Task: estimate the DFT-r2SCAN result for an O atom (bonded to 2 Ga and 2 Zn; 2.80 Å from the defect) at an O vacancy (charge +2; the missing O was bonded to 2 Ga and 1 Zn; nearest metals Ga at 2.3 Å, Zn at 2.4 Å, Ga at 2.4 Å, Ga at 3.1 Å and In at 3.5 Å) in amorphous InGaZnO4 (remark: such values missed their lab check; a learned potential made the glass).
Answer: ¹⁷O quadrupole coupling C_Q (eQV_zz/h) 4.21 MHz and electric-field-gradient (EFG) asymmetry η 0.46